Simulation summary

compound, symmetry, system, experimental value, theory, remark, result
2H-zinc monoselenide, -, "(10-10)-oriented surface, 10.5 Å film", "bulk ZnSe (wurtzite, P63mc): band gap = 2.8 eV (300 K, direct)", DFT (LDA), -, calculated band gap 1.73 eV
Ge5Si, "I-4m2, No. 119", "boron atom occupying a silicon lattice site (B_Si), 1 in 5", -, PET-MAD-S 1.6 (machine-learned potential), -, substitutional energy 0.61 eV
Mn2IrAu, P4/mmm, "(110) surface, 5.9 Å film", -, DFT (PBEsol), not the ground state, vacuum work function 4.81 eV
boron nitride, "P-6m2, No. 187", "freestanding sheet, 1 layer", -, rev-vdW-DF2, -, cleavage energy 0.34 J m-2
rutile (titanium(IV) oxide), -, "(110)-oriented surface, 9.7 Å film", "TiO2 (rutile, P42/mnm): electron affinity = 3.9 eV (approximate)", DFT (LDA), -, EA 6.36 eV
wurtzite cadmium(II) telluride, "P6_3mc, No. 186", "(10-10)-oriented surface, 3.9 Å film", -, DFT (LDA), -, surface energy 0.29 J m-2
Mo3Al, "Immm, No. 71", "(010)-oriented surface, 4.4 Å film", -, PW91, -, surface energy 2.42 J m-2
In4AlP2As3, "R3m, No. 160", -, -, DFT (PBE), -, Hill-averaged shear modulus GH 29.16 GPa; aggregate Young's modulus Y (VRH) 74.42 GPa; c11 99.01 GPa; c12 36.14 GPa; c13 29.86 GPa; c33 109.3 GPa